{"compound": "KAu5", "space_group": "P6/mmm, no. 191", "method": "GGA-PBEsol", "ΔE_f [eV per atom]": -0.18}
{"compound": "NbMoNi3Si", "space_group": "P63mc", "method": "r²SCAN", "ΔE_f [eV per atom]": -0.42}
{"compound": "La2OsC", "space_group": "P4/mbm, no. 127", "method": "r²SCAN", "ΔE_f [eV per atom]": -0.20}
{"compound": "Mo2Au2CO2", "space_group": "R-3m, no. 166", "method": "r²SCAN", "ΔE_f [eV per atom]": -0.84}
{"compound": "Hf9Al8B12", "space_group": "P-3m1, no. 164", "method": "r²SCAN", "ΔE_f [eV per atom]": -0.71}
{"compound": "BaLa2Cu2N3", "space_group": "I4/mmm", "method": "r²SCAN", "ΔE_f [eV per atom]": -0.84}
{"compound": "Ca2Ta3C5", "space_group": "P2/m", "method": "r²SCAN", "ΔE_f [eV per atom]": -0.38}
{"compound": "Mg2S2Br3", "space_group": "P-1, no. 2", "method": "r²SCAN", "ΔE_f [eV per atom]": -1.27}
{"compound": "LuY3S6", "space_group": "P21/m, no. 11", "method": "r2SCAN+rVV10", "ΔE_f [eV per atom]": -2.40}
{"compound": "Ta4Ni2Pt3", "space_group": "I4/mmm, no. 139", "method": "r²SCAN", "ΔE_f [eV per atom]": -0.49}
{"compound": "Cu15V9O32", "space_group": "C2/m, no. 12", "method": "r²SCAN", "ΔE_f [eV per atom]": -1.66}
{"compound": "Ti2Nb4Cd4Al2C3", "space_group": "R-3m", "method": "r2SCAN+rVV10", "ΔE_f [eV per atom]": -0.52}
{"compound": "Cs8(SH)4(SeH)3F", "space_group": "Pm, no. 6", "method": "r2SCAN+rVV10", "ΔE_f [eV per atom]": -1.08}
{"compound": "HfPt5Al", "space_group": "P4/mmm, no. 123", "method": "r²SCAN", "ΔE_f [eV per atom]": -1.04}
{"compound": "Ba2CdTe3", "space_group": "Pnma, no. 62", "method": "r2SCAN+rVV10", "ΔE_f [eV per atom]": -1.59}
{"compound": "ordered Hg0.25Cd0.75S", "space_group": "P-43m, no. 215", "method": "r2SCAN+rVV10", "ΔE_f [eV per atom]": -0.64}
{"compound": "LiMgZrTaN4", "space_group": "C2, no. 5", "method": "r²SCAN", "ΔE_f [eV per atom]": -1.44}
{"compound": "TlFe(BO3)2", "space_group": "R-3, no. 148", "method": "r2SCAN+U", "ΔE_f [eV per atom]": -2.00}
{"compound": "Cs2PdS", "space_group": "Cmcm, no. 63", "method": "HSE", "ΔE_f [eV per atom]": -0.81}
{"compound": "Lu3MgAs3Te", "space_group": "P4/nmm, no. 129", "method": "r2SCAN+rVV10", "ΔE_f [eV per atom]": -1.51}
{"compound": "Ta18W12TlIn5", "space_group": "Pmmn, no. 59", "method": "r²SCAN", "ΔE_f [eV per atom]": -0.06}
{"compound": "BeB2O4", "space_group": "I-42d, no. 122", "method": "r²SCAN", "ΔE_f [eV per atom]": -2.56}
{"compound": "(CPSF6)(C2PF6)(C2SF6)14", "space_group": "P1, no. 1", "method": "r2SCAN+rVV10", "ΔE_f [eV per atom]": -1.19}
{"compound": "KPd2", "space_group": "Cmcm", "method": "r²SCAN", "ΔE_f [eV per atom]": -0.06}